Calculated properties

the Sb2Te3(0001) [R-3m]/BiOF(001) [P4/nmm] interface was studied in r²SCAN+rVV10, where its W_sep equals 0.311 J m-2, its shortest film–substrate distance equals 3.41 Å and its interfacial dipole energy equals -0.163 eV.